{"formula": "dissociative electron attachment to gas-phase HfCl3(NC4H8) yielding HfCl2(NC4H8)⁻ + Cl", "case": "ligand: pyrrolidino", "xc": "ωB97M-V//ωB97X-D3(BJ)", "remark": "not checked against measurements", "0 K thermochemical limit for the reaction [eV]": 4.49}
{"formula": "the gas-phase dissociative electron attachment e⁻ + Si(nPr)Cl2 → Si(nPr)Cl + Cl⁻", "xc": "CCSD(T)//ωB97X-D3(BJ)", "remark": "not checked against measurements", "0 K thermochemical limit for the reaction [eV]": -0.18}